Computed values

According to HSE06+D3(BJ), Nb at the Hf position (site 2 of 3) in ZrHf3S7Se [Pm] (1 in every 6 substituted) (remark: doubtful) has a calculated maximum bandgap in the neighbourhood of the Fermi energy of 0.386 eV, a net spin magnetic moment per cell of 1 μ_B and a largest on-site spin moment of 0.615 μ_B.
According to r2SCAN, Nb at the vanadium position in trirutile VTa2O6 (1 in every 4 substituted) (remark: not the ground state) has an a-axis lattice constant of 4.820 angstrom, a unit-cell parameter c of 9.017 angstrom, a mean distance between the dopant and its 6 nearest neighbours of 2.114 angstrom and a relative change in volume per atom of 0.958 %.
According to r2SCAN, ordered Zr0.5Ti0.5Pt5 [C2/m] has a mean density of states in a window of roughly ±0.4 eV centred on EF of 0.747 states/eV per atom and a mixing energy relative to TiPt5 and ZrPt5 in the Cmmm structure of 7.061 meV per atom.
At the PBEsol level, Cd2MgS3(10-10) [P-3m1] (thickness t = 6.5 Å) shows a surface energy γ of 0.9 J m-2.
According to LDA, Hg4TeSO8 [P2] (remark: doubtful: it includes the strain energy of another functional's geometry) has a mixing energy relative to Hg2SO4 and Hg2TeO4 in the P2/c structure of 10.21 meV per atom.
According to HSEsol, Cd at the Si position in Y5Si3 [P6_3/mcm] (1 in every 18 substituted) has a mean density of states in a window of roughly ±0.4 eV centred on EF of 0.475 states/eV per atom.
According to PBEsol, CsSnBi [Cmc21] has a cell volume per atom of 42 Å³ per atom.
According to PBEsol, As at the Sn position in ordered Sn0.25Ge0.375Si0.375 [Amm2] (1 in every 8 substituted) has a substitution energy E_sub of 0.2 eV.
According to rVV10, ZnCoZr [P-62m] (remark: doubtful: it includes the strain energy of another functional's geometry) has an E_f of -0.3 eV per atom.
At the HISS level, Sc3Ni2Ga [P4/mmm] shows a mean density of states in a window of roughly ±0.2 eV centred on EF of 0.409 states/eV per atom.
At the r2SCAN level, CdMn3Ge2 [P6/mmm] shows a cell volume per atom of 17 Å³ per atom.
At the r2SCAN level, I at the Cl position (4-fold site) in KCl3 (potassium trichloride) [P-1] (1 in every 24 substituted) shows a substitution energy E_sub of -0.4 eV.
According to r2SCAN, GaIrZr4 [I422] has a cell volume per atom of 20 Å³ per atom.
At the vdW-DF-cx level, InP [P42/mnm] shows a calculated band gap Eg of 0.7 eV. In experiments on InP (cubic, F-43m), the band gap is 1.34 eV (293 K).
According to LDA, the (10-10) surface of ScCoGe [P-62m] (22.0 Å film) (remark: doubtful: it includes the strain energy of another functional's geometry) has a surface energy γ of 2.4 J m-2.
According to r²SCAN+rVV10, Ni4Co(001) [I4/m] (thickness t = 3.5 Å) has a magnetization M of 1.0 μB per atom.